DFT results

Compound & Case & Functional & Remark & Shortest bond from adsorbate Cl to surface Y [Å] & Shortest bond from adsorbate Zr to surface O [Å] & Largest change in Zr-Cl bond length on adsorption [Å] \\
\hline
ZrCl4 adsorbed on fluorinated bixbyite Y2O3(111), with 9.3 F per nm² & coverage 0.52 per nm², intact & r2SCAN+rVV10 & one of several forms of this termination & 2.82 & 1.92 & 0.216 \\